{"compound": "ScInGaAlO6", "space_group": "R3, No. 146", "method": "DFT-r2SCAN", "mean electron mass [m_e]": 0.36}
{"compound": "CaZrAs2O8", "space_group": "C2/m, No. 12", "method": "DFT (LDA)", "mean electron mass [m_e]": 0.80}
{"compound": "ordered BaHf0.5Zr0.5F6", "space_group": "C222, No. 21", "method": "DFT-PBEsol", "remark": "doubtful: two programs disagree under PBEsol", "mean electron mass [m_e]": 7.46}
{"compound": "NaLiZnTe2 (sodium lithium zinc telluride)", "space_group": "P3m1, No. 156", "method": "DFT (LDA)", "mean electron mass [m_e]": 0.10}